First-principles data

tetragonal O6Sn2W (P42/mnm, #136) by LAK → computed band-gap energy 0.00 eV
PbCrF6 (R-3) by PET-OMat-S (machine-learned potential) → bulk modulus 9 GPa
orthorhombic BrCl3Cs2Yb (Cmcm, #63) by mTASK → average electron effective mass 0.67 mₑ
Ag2GeTe3 (Cmc21), -3% biaxial strain in the (100) plane by HSE06 → computed minimum vertical band gap 0.787 eV, strain-induced change in total energy 12.07 meV atom⁻¹, average in-plane stress (σxx + σyy)/2 (tensile > 0) -1.925 GPa
orthorhombic CdGeK2 (Cmcm, #63), pressurized to 2 GPa by r2SCAN → volume per atom 30.6 Å3/atom
rhombohedral Ge6SnTe8 (R-3, #148) by MS2 (remark: doubtful: the gap is so narrow that the bands may be crossed or inverted) → computed minimum vertical band gap 0.253 eV
orthorhombic AsF5Mg (Immm, #71) by AM05 (remark: doubtful: the cell is unstable against strain in DFT) → bulk modulus 60 GPa
cubic AlNiTa6 (Pm-3, #200) by PBEsol → DOS near EF (about ±0.2 eV) 1.350 states/eV per atom, polycrystalline shear modulus in the Voigt-Reuss-Hill approximation 88.43 GPa, E_Hill 231.5 GPa, elastic constant C11 380.3 GPa, elastic constant C12 113.2 GPa, elastic constant C44 66.71 GPa
triclinic CuLiMgSSnTe3 (P1, #1) by SevenNet-0 (machine-learned potential) → bulk modulus 34 GPa
monoclinic GePbSi3 (C2/m, #12) by r2SCAN → volume per atom 23.9 Å3/atom
FeIrN4 (P21212) by PBEsol → DOS near EF (about ±0.4 eV) 0.460 states/eV per atom
rhombohedral GaInSSe (R3m, #160), ε_biax = +0.8% in the (0001) plane by r²SCAN+D3(BJ) → strain-induced change in total energy 1.089 meV atom⁻¹, average in-plane stress (σxx + σyy)/2 (tensile > 0) 0.850 GPa
orthorhombic Ag2Al (Pnma, #62) by r2SCAN → DOS near EF (about ±0.4 eV) 0.241 states/eV per atom
monoclinic S4Se2Sn2Ti (Cm, #8) by PET-MAD-S 1.6+D3(BJ) (machine-learned potential) → volume per atom 23.1 Å3/atom
hexagonal AlGaTa6 (P-6m2, #187) by vdW-DF-C09 (remark: doubtful: it includes the strain energy of another functional's geometry) → enthalpy of formation 0.01 eV/atom
hexagonal CaSiZn (P63/mmc, #194), -2.25% (0001) biaxial strain, out-of-plane dimension fixed by r2SCAN → avg. NN distance rNN 2.628 Å, shortest Zn–neighbor distance in the first coordination shell 2.369 Å, distance from Zn to its farthest first-shell neighbor 2.369 Å